Calculated properties

We ran DFT-LDA on a sheet of KGaSSe and found that its calculated energy gap is 0.00 eV.
When Cd3STe2 [No. 8] (+2.4% isotropic strain within the (001) plane) is calculated with r2SCAN meta-GGA, the calculated energy gap is 0.61 eV.